According to r²SCAN, As1 B4 In3 P6 (space group R3m, #160) has a formation enthalpy of 0.0 eV/atom.
At the AM05 level, Al4 Ga1 P5 (space group I-4, #82) (remark: doubtful: it includes the strain energy of another functional's geometry) shows a formation enthalpy of -0.5 eV/atom.
At the PET-MAD-S 1.6+D3(BJ) (machine-learned potential) level, Be2 N3 Sb1 (space group Cmc2₁, #36) (pressure: 10 GPa) shows a V/N of 9 A^3/atom.
According to PET-OMat-S (machine-learned potential), Al1 As1 Ga2 Sb2 (space group P3m1, #156) has a V/N of 28 A^3/atom.
According to r²SCAN, Mo5 Pt3 (space group Cmmm, #65) (in the unit cell of Nb₅Pt₃) has a density of states within about 0.2 eV of the Fermi energy of 0.962 states/eV per atom.
According to SevenNet-l3i5 (machine-learned potential), Ru2W2CN (space group I-4m2) has a lowest ω_opt(Γ) (< 0 if imaginary) of -301.1 1/cm.
At the r²SCAN level, Hg2 Pb3 S6 Zn1 (space group P3m1, #156) shows a V/N of 29 A^3/atom.
According to SevenNet-l3i5 (machine-learned potential), VNi (space group P21/m) (+1.6% uniaxial strain along [010]) has a V/N of 12 A^3/atom.
At the GGA-PBEsol level, Cu2ZnTiS4 (space group I-42m) shows a bulk modulus B_0 of 89 GPa.
At the GGA-PBEsol level, Cd1 Mg2 Se2 Te1 (space group Cc, #9) shows a m_e* of 0.15 m₀.
At the r²SCAN level, SrNiAuGa (space group R3m) shows a lowest ω_opt(Γ) (< 0 if imaginary) of 75.17 1/cm.
According to PET-OMAD-S (machine-learned potential), Al1 As1 B1 N1 (space group R3m, #160) (biaxially strained by -1% in the (11-20) plane) has a strain energy E_s of 2.439 meV/atom and a ⟨σ_∥⟩ (tension positive) of -3.362 GPa.
According to BLYP, Ag1 Hf1 O5 P1 (space group C2/c, #15) has a formation enthalpy of -2.4 eV/atom.
According to HSE, HfZr3Al4 (space group Cm) has a V/N of 19 A^3/atom.
According to DFT-LDA, Al1 Hf1 Ir1 Mg1 (space group F-43m, #216) has a hole conductivity effective mass (directional harmonic mean) of 0.616 m₀ and an optical transition energy (median) of 3.221 eV.
At the GGA-PBEsol level, Ag1 Au1 (space group R-3m, #166) shows a polycrystalline transverse sound velocity of 1.481 km/s and a Debye temperature from elastic wave velocities of 194.8 K.